DFT results

Compound & Case & Functional & Remark & eQV_zz/h at the ¹⁷O nucleus [MHz] & Site spin magnetisation (Voronoi-cell integration) [electrons] \\
\hline
sapphire (alumina) & Rh_{Al} defect, charge -3, spin 1/2, about C1 symmetry, nucleus: O with 3 Al at 1.78 to 1.88 Å, 2.56 Å from the atom with the most spin & r²SCAN on HSE06 geometries & this charge is never the stable one & 2.81 & 0.025 \\